DFT results

[DFT-PBEsol] Ge5Se4Te in Immm: volume per atom = 22.4 Å3/atom